Within r2SCAN, La2Co9Al (Cmmm) is found to have a lanthanum 5d occupation number per atom of 2.6, an occupied La 5d band center relative to the Fermi level of -2.83 eV, a lanthanum 4f occupation number per atom of 0.2, an occupied La 4f band center relative to the Fermi level of -1.88 eV, a cobalt 3d occupation number per atom of 7.7 and an occupied Co 3d band center relative to the Fermi level of -2.63 eV. Within r2SCAN, Tl4UO2(PO4)2 (P42/nmc) is found to have an energy above the convex hull of 0.0 meV atom⁻¹, an E_coh per atom of 5.06 eV/atom, a volumetric mass density of 7.11 g/cm³ and a formation energy with SOC of -2.143 eV/atom. Ti2CaSrGe2O10 (P21) was studied in r²SCAN shifted to the HSE06 gap, where its refractive index n at 589 nm for polarisation normal to (100) equals 1.96, its n (E ∥ b, λ = 589 nm) equals 1.97 and its c-axis refractive index at 589 nm equals 2.13. LaCaB12 (P4/mmm) was studied in r2SCAN (remark: metallic, and in good metals electrons carry most of the heat), where its bulk modulus divided by modulus of rigidity equals 1.46, its longitudinal sound velocity vL equals 9.45 km s⁻¹, its speed of sound (transverse waves) equals 5.66 km s⁻¹, its average sound velocity equals 6.26 km s⁻¹, its θD equals 860 K and its κph,min equals 2.5 W/m-K. Within r2SCAN, IrLaPN (P4/nmm) is found to have an absorptive part of the interband relative permittivity at 3 eV of 6.5 and an absorptive part of the interband relative permittivity at 5 eV of 9.3. In2SnBr6 (R3) was studied in HSE06, where its calculated band-gap energy equals 2.69 eV. Heusler MnPd2Sb was studied in r2SCAN, where its color coordinate L* equals 74, its CIELAB red-green coordinate a* equals -5, its b* equals 1 and its chroma (C*ab) equals 5. C21H14BrClN2 (P-1) was studied in HSE06, where its calculated smallest direct gap equals 4.09 eV and its calculated band gap with SOC equals 4.02 eV. Within r2SCAN, CaInGaF6 (P312) is found to have a ΔEf of -3.06 eV/atom. Within r2SCAN, Al2CuPd4Y (R-3m) is found to have an optical dielectric constant (real part, 633 nm) of -9.2 and an ε2 at 633 nm of 10. Fe3Cd2O8 (C2) was studied in r²SCAN+U, where its NN Fe–O separation equals 1.82 Å and its NN Cd–O separation equals 2.21 Å. Within r2SCAN, Ba5CaAg4 (C2/m) is found to have a ΔEf of -0.17 eV/atom.